monoclinic ZrO$_{2}$, silicon–carbon complex (Si$_\text{Zr}$–C$_\text{O}$), q = +2, 3-fold coordinated O site, host O–Zr bond lengths 2.05–2.16 Å by r²SCAN => Bader charge of one O atom 5.4 Å from the defect center -1.34 e
α-cristobalite SiO$_{2}$(101) slab bearing 4.9 single silanols (≡Si-OH) per square nanometer of surface, band of the bend of OH bonded to Si (the 2nd highest in wavenumber of 3 such; one mode per cell) at the reacting site after the step O-H* + Mo(NtBu)2(NMe2)2 → O-Mo(NtBu)2(NMe2)* + HNMe2, cell area 1.6 nm² by r2SCAN+rVV10 (remark: not checked against measurements; the product may have lower forms) => IR intensity per cell from the dynamic dipole normal to the surface 2.6 km/mol
octafluorocyclobutane adsorbed on a free monolayer of h-BN, molecularly adsorbed at 0.74 per nm² by r2SCAN+rVV10 => shortest nonbonded F···B distance between adsorbate F and surface B 3.00 Å
O vacancy near the interface of La-doped HfO2/SiO2 on Si(001), 0.2 Å into the amorphous HfO2 from interface 2, the first interface of SiO2 with HfO2, total charge 0, reaction: the O vacancy + H2 → 2 H on its cations by HISS (remark: one path at one site in one model; the bonds that change differ from those named; not checked against measurements) => E$_{IS}$ relative to neutral site + H$_{2}$(g) 0.63 eV, saddle-point energy relative to the neutral site and H$_{2}$ at infinite separation 0.96 eV, E$_{FS}$ − E(site⁰) − E(H$_{2}$, gas) 0.19 eV
Mo(NH$_{3}$)I* → Mo(NH$_{2}$)(HI)* on the Mo/N-terminated β-Mo$_{2}$N(001) surface by RPBE//rev-vdW-DF2 (remark: this method puts whole depositions too far uphill) => reaction energy relative to isolated adsorbed species, without coadsorbate interactions 1.43 eV
AbA-BcB-CbC-stacked MoS$_{2}$/WS$_{2}$/MoS$_{2}$ heterotrilayer (bottom layer first), stacking order: bottom → top, anions: uppercase, in-plane lattices: strained to match by rev-vdW-DF2 (remark: not checked against measurements) => E$_{VBM}$ − E$_{vac}$ (top side) -5.525 eV, CBM energy referenced to the top-surface vacuum level -4.480 eV
amorphous SiO$_{2}$ (OH/Si = 1/6, modeled as Si$_{36}$O$_{75}$H$_{6}$), reaction Si-OH + HF → Si-F + H2O of one molecule with one Si-OH bond, at one 1.62 Å bond selected for a low transition-state energy, attacked Si coordinated by 4 O, leaving O by 1 H and 1 Si, Si–O–H angle 118° by r2SCAN on r2SCAN+rVV10 geometries (remark: the same calculation in r2SCAN+rVV10 missed its lab check on reaction energies; the glass is a bond-switching model) => energy change on reaction (starting from the free gas and the empty glass, by-product lost to the gas phase, negative if energetically favoured) -0.34 eV
gaseous AsMe, name: methylarsenic by binary-encounter-Bethe (BEB) theory on Hartree-Fock orbitals with an ωB97M-V threshold (remark: not checked against measurements) => 10 eV total electron ionisation (EI) cross-section 0.427 Å², 12 eV total electron ionisation (EI) cross-section 1.13 Å², 15 eV total electron ionisation (EI) cross-section 2.18 Å², 20 eV total electron ionisation (EI) cross-section 3.88 Å², 30 eV total electron ionisation (EI) cross-section 6.01 Å², 50 eV total electron ionisation (EI) cross-section 7.34 Å²
hydrogenated amorphous silicon carbonitride (SiCN:H) with 39% H (modelled as Si36N22C28H54), reaction Si-N + H2 → Si-H + H-N of one molecule with one Si-N bond, at one 1.77 Å bond picked as typical, with the attacked Si bonded to 1 N and 3 C, and the leaving N to 3 Si at angles of 113° and 119° to the bond by r2SCAN on r2SCAN+rVV10 geometries (remark: the same calculation in r2SCAN+rVV10 missed its lab check on reaction energies; the glass is a bond-switching model) => net reaction energy E$_{rxn}$ (reference: molecule in vacuum and empty glass matrix, negative values favorable) 1.30 eV
Ir(PF$_{3}$)$_{2}$* → Ir(PF$_{3}$)* + PF$_{3}$* on Al/Ir-terminated IrAl(110) by rev-vdW-DF2 (remark: this method missed its lab check; an earlier saddle may be higher) => forward barrier E$_{a}$,fwd, referenced to the adsorbed reactant 1.24 eV
amorphous ternary oxide containing indium and gallium in a mole ratio of 1 to 1, O atom (bonded to 2 In and 1 Ga; 3.77 Å from the defect) at an O vacancy (charge +2; the missing O was bonded to 2 In and 1 Ga; nearest metals In at 2.1 Å, In at 2.4 Å, Ga at 2.6 Å, Ga at 3.6 Å and In at 3.7 Å) by r²SCAN (remark: not checked against measurements; a learned potential made the glass; includes a lasting rearrangement of the glass; without the cell's charged background, about 0.2 eV higher per unit of positive charge; with the core hole its sign may differ) => initial-state ΔBE(O 1s) vs. the O mean in the defect-free film -0.42 eV, change in the atom's initial-state O 1s binding energy on introducing the defect 0.21 eV
InP(110) + 8.2 H/nm² (adsorbed on the bare surface), 1.47 nm² surface cell by rev-vdW-DF2//r2SCAN+rVV10 (remark: r2SCAN+rVV10 missed its lab check on level shifts) => modification-induced vacuum level shift, measured against the potential deep inside the slab -0.13 eV